non-crystalline In–Ga–Zn oxide with [In]:[Ga]:[Zn] = 4:2:3, Ga atom (bonded to 4 O; 3.08 Å from the defect) at interstitial H (charge +1; as a hydroxyl; nearest metals Zn at 2.3 Å, Zn at 2.4 Å, In at 2.7 Å, In at 2.8 Å and Ga at 2.9 Å) by LAK on r2SCAN geometries (remark: such values missed their lab check; a learned potential made the glass; the structure isn't a minimum in HSE06; includes a lasting rearrangement of the glass; the sign means little, as η is near 1) => quadrupole coupling C_Q of ⁷¹Ga -19.7 MHz
Ti2N (P4_2/mnm), O in an interstitial position (O_i), P_H2O = P_H2 = 1 bar, solid solution only, compounds not considered by r²SCAN (remark: not checked against measurements; beyond the dilute limit, so only a formal value) => log10 of the solubility in O atoms per host atom (100 °C) 24.9, log10 of the solubility in O atoms per host atom (400 °C) 12.9, log10 of the solubility in O atoms per host atom (800 °C) 7.4
MeCHO adsorbed on bare Ru(0001), adsorbed without dissociation, 0.99/nm² by r2SCAN+rVV10 (remark: at best metastable, as a reacted form is lower in r2SCAN+rVV10) => deformation energy of the surface 0.14 eV, deformation energy of the adsorbate 1.80 eV, interaction energy of the deformed adsorbate and surface -3.38 eV, nonlocal dispersion term of the adsorption energy -0.37 eV
AlN(0001) with NH2 (θ = 3/4) and NH3 (θ = 1/4) coadsorbed on separate top-layer Al atoms, Cl atom (bonded to Hf; accepting an H bond from N; one of 4 alike) of intact adsorbed HfCl4, adsorbed at an areal density of 1.00/nm² by r2SCAN on r2SCAN+rVV10 geometries (remark: the slab has an unscreened polarization field) => Bader charge of Cl (ground state) -0.67 e, Bader charge of Cl (with the core hole, counting its charge) 0.04 e, adsorbate's gain of Bader electrons with the core hole (which overstates the charge transfer) 0.18, range of the initial-state Cl 2p3/2 shifts over the like atoms (highest less lowest) 0.33 eV
second intermediate in the aqueous cleavage of the Si-C bond of SiF3-CH3 (a cluster model of a low-k organosilicate) by NH2O⁻, 3 further explicit waters, etchant at 1 mol/L, associative path; at this point: adduct by ωB97M-V/SMD//B3LYP-D4 => Si-C Wiberg bond order (bond to the leaving group) 0.71, intrinsic atomic orbital charge on the central Si 1.82 e, intrinsic atomic orbital charge on the leaving C -0.91 e
a-InGaZnO4 (cooling rate 3 K/ps), Zn atom (bonded to 4 O at 1.94 to 2.12 Å), quenched structure 1, no defects by HSE06 on r2SCAN geometries (remark: such values missed their lab check; a learned potential made the glass) => quadrupole coupling C_Q of ⁶⁷Zn 16.2 MHz
wurtzite (B4) ZnO with a bare (10-10) surface, surface Zn atom (bonded to 3 O, and to N of the adsorbate; 0.1 Å above the adsorbate-free surface's top heavy atom) beside the adsorbed product of the step SiMe3(NMe2) → SiMe3* + NMe2*, adsorbed at an areal density of 0.75/nm² by r2SCAN ΔSCF on r2SCAN+rVV10 geometries (remark: its lab check passed, but had no case like this; its calibration, in a metal, may not carry over; the product may have lower forms) => core-level Zn 2p3/2 binding energy (from the vacuum level of the adsorbate-free surface, calibrated to one measured line) 1026.02 eV
intact Si–Si bond close to the Si4O5N2/Si(001) interface, 1.0 Å into the Si from interface 1, total charge 0, reaction: Si-Si + H2 → Si-H + H-Si by r2SCAN+rVV10 (remark: one path at one site in one model; not checked against measurements) => forward barrier 2.12 eV, reverse barrier 1.65 eV, reaction energy (final less initial state) 0.47 eV
[Al(HO2)(OH)(H2O)4]⁺(aq), octahedral, singlet, ligand bound by 1 O, protonated at O; ligand, in any protonation state: peroxide by ωB97M-V/SMD//B3LYP-D4 with no outer waters => intrinsic atomic orbital charge on Al 1.48 e, intrinsic atomic orbital charge on the HO2 ligand -0.61 e, mean intrinsic atomic orbital charge per water ligand 0.19 e, intrinsic atomic orbital charge on the hydroxide ligand -0.62 e, intrinsic atomic orbital charge on the most positive H 0.448 e
zinc-blende GaAs (F-43m), C on As's site by HSE06 (remark: not checked against measurements) => highest stable charge 0.00 e, lowest stable charge -1 e
RhF4 on Al/Rh-terminated RhAl(110) by RPBE//rev-vdW-DF2 (remark: the same calculation in rev-vdW-DF2 missed its lab check on binding energies) => harmonic free energy of adsorption at 10 Pa (200 °C) -3.75 eV, harmonic free energy of adsorption at 10 Pa (300 °C) -3.46 eV, harmonic free energy of adsorption at 10 Pa (400 °C) -3.17 eV
bare (-111)-oriented monoclinic HfO2 surface, ordered monolayer of the phosphonic acid C6H6F9O3P (R-PO(OH)2 → RPO3H* + H*, R = 1H,1H,2H,2H-perfluorohexyl, H* on a surface anion), packing density 3.44 molecules/nm², 3 per supercell by rev-vdW-DF2 (remark: this kind of calculation missed its lab check) => monolayer thickness (from the uncoated surface's top atom to the molecules', not counting H) 9.3 Å
ion-pair production in the gas phase (e + HONO → NO⁺ + OH⁻ + e), parent molecule: nitrous acid by CCSD(T)//ωB97X-D3(BJ) (remark: not checked against measurements) => thermochemical threshold energy at 0 K 9.44 eV
wz-Al0.83Sc0.17N with a cation-site Gd concentration of 8.33%, σ = 0, single SQS configuration, Al36Sc8Gd4N48 by PBEsol (remark: the same calculation in r2SCAN+rVV10 missed its lab check) => optical permittivity perpendicular to c 5.35, optical permittivity along c 5.59
amorphous ternary oxide containing indium and zinc in a mole ratio of 1 to 1, O atom (bonded to 2 In and 2 Zn at 2.04 to 2.10 Å), quenched structure 4, no defects by r2SCAN with semicore states (remark: such values missed their lab check; a learned potential made the glass; the sign means little, as η is near 1) => quadrupole coupling C_Q of ¹⁷O 2.98 MHz
5L MoSe2 (AbA/BcB/AbA/BcB/AbA), stacking written from the bottom layer up, anion sites capitalized by r2SCAN+rVV10 (remark: not checked against measurements) => calculated band gap 1.10 eV
CHNC(CH3)NC(ads) → CNC(CH3)NC(ads) + H(ads) on the Rh(111) surface by harmonic transition-state theory on optB88-vdW//rev-vdW-DF2 (remark: the same calculation in rev-vdW-DF2 missed its lab check on barriers; no saddle, as the path falls straight to the products) => log10 of the forward rate constant in s⁻¹ (200 °C) 5.8, log10 of the forward rate constant in s⁻¹ (300 °C) 7.2, log10 of the forward rate constant in s⁻¹ (400 °C) 8.1, log10 of the backward rate constant in s⁻¹ (300 °C, per site at unit coverages) 3.0
ScAl7N8 (Cm), C atom occupying a N lattice site (C_N), ordered alloy, site 4b, coordination 3 Al + 1 Sc, mean host bond length 1.91 Å by HSE06 (remark: the host's gap may be too narrow; not checked against measurements) => transition level above valence band (+4/+3) 0.51 eV, transition level below conduction band (+4/+3) 4.87 eV, transition level above valence band (+3/0) 0.86 eV, transition level below conduction band (+3/0) 4.52 eV, transition level above valence band (0/-1) 2.43 eV, transition level below conduction band (0/-1) 2.95 eV
a-Si3N4 with 4.3 NH2/nm² and 4.3 NH/nm², reaction N-H* + WCl5 → N-WCl4* + HCl, 1.16 nm² periodic slab, gas held at 10 Pa by transition-state theory on r2SCAN+rVV10 (remark: this method missed its lab check on sticking probabilities; its edge-sharing tetrahedra may be unusually reactive; one patch of a glass that a learned potential made; other bonds change too; the slab has a lower form) => log10 of the reverse rate constant in s⁻¹ (250 °C) 5.1, log10 of the reaction probability per collision (250 °C) 0.0
gas-phase reaction AlMe2(OH) → AlMe(OH) + Me by a collision-limit estimate on r2SCAN-D4//PBE0-D3(BJ) (remark: not checked against measurements) => log10 of an upper bound on the high-pressure rate constant in s⁻¹ (200 °C) -17.3, log10 of an upper bound on the high-pressure rate constant in s⁻¹ (300 °C) -11.1, log10 of an upper bound on the high-pressure rate constant in s⁻¹ (400 °C) -6.9
elementary step RhCl2* → RhCl* + Cl* on the Si-terminated (011) surface of MnP-type RhSi (axes b < a < c) by harmonic transition-state theory on optB88-vdW//rev-vdW-DF2 (remark: the same calculation in rev-vdW-DF2 missed its lab check on barriers; no saddle was found on the path) => log10 of the backward rate constant in s⁻¹ (300 °C, per site at unit coverages) 8.8
B–Cl bond scission of BCl* to B* + Cl* over Mo(321) by optB88-vdW//rev-vdW-DF2 (remark: not checked against measurements) => reaction energy (each species adsorbed separately) -0.80 eV
CHCCH(ads) → CHCC(ads) + H(ads) on tetragonal MoSi2(110) (Mo/Si termination) by optB88-vdW//rev-vdW-DF2 (remark: not checked against measurements) => reaction energy (each species adsorbed separately) 0.95 eV
IrBi2 (P2_1/c), after r2SCAN structural relaxation, unit cell with b < a < c by HSE06 (remark: without dispersion, so weakly bound layers or chains may lie too far apart; its Fermi surface is small, so slight doping could change this greatly) => mean Fermi velocity 4.19 ×10⁵ m/s